compound, space group, case, theory, remark, result
hexagonal B2CaLaNi6Pt2, P6/mmm, -, TPSS, -, R(589 nm) 57.00 %; optical constant n at 589 nm 3.422; extinction coefficient k at 589 nm 3.504; optical constant n at 193 nm 1.380; extinction coefficient k at 193 nm 1.758
orthorhombic Co5Mo2Ru, Amm2, -, r2SCAN, "doubtful: a missing or small moment may come from starting with too little spin, or none", R(589 nm) 68.53 %; optical constant n at 589 nm 5.284; extinction coefficient k at 589 nm 5.261
tetragonal CuPt6Zr, P4/mmm, at 16 GPa, LDA, -, R(589 nm) 58.83 %; optical constant n at 589 nm 4.497; extinction coefficient k at 589 nm 3.671; optical constant n at 193 nm 1.336; extinction coefficient k at 193 nm 1.882
tetragonal Ga2MgTe4, I422, -, BEEF-vdW, -, R(589 nm) 42.58 %; optical constant n at 589 nm 4.161; extinction coefficient k at 589 nm 1.533; optical constant n at 193 nm 1.205; extinction coefficient k at 193 nm 2.198